Li2ZrP2 [P-3m1] by WC → density of electronic states g(E) within roughly 0.2 eV on either side of the Fermi level 0.110 states/eV per atom
Sc$_3$In$_4$Si$_2$ [P-62m] by GGA-PBEsol → density of electronic states g(E) within roughly 0.2 eV on either side of the Fermi level 0.529 states/eV per atom, Hill-averaged shear modulus G$_H$ 26.54 GPa, Young's modulus (Voigt–Reuss–Hill average) 71.48 GPa, c$_{11}$ 116.4 GPa, c$_{12}$ 75.80 GPa, c$_{13}$ 52.33 GPa
TiNbC [R3m] by DFT-LDA → density of electronic states g(E) within roughly 0.2 eV on either side of the Fermi level 0.725 states/eV per atom, mean Fermi speed 3.358 10⁵ m/s
Ag$_2$CdGeO$_4$ [I-4] by GGA-PBEsol → density of electronic states g(E) within roughly 0.2 eV on either side of the Fermi level 0.287 states/eV per atom
Mg$_2$LaAg [F-43m] by rev-vdW-DF2 → density of electronic states g(E) within roughly 0.2 eV on either side of the Fermi level 0.532 states/eV per atom, mean Fermi speed 3.827 10⁵ m/s
Zn$_2$Al$_7$ [P-31m] by optB88-vdW (remark: doubtful) → density of electronic states g(E) within roughly 0.2 eV on either side of the Fermi level 0.347 states/eV per atom
Ti3NbSi2 [Cmmm] by MS1 → density of electronic states g(E) within roughly 0.2 eV on either side of the Fermi level 0.733 states/eV per atom
Sc$_3$ZrAs$_2$ [P-4m2] by MS0 → density of electronic states g(E) within roughly 0.2 eV on either side of the Fermi level 0.722 states/eV per atom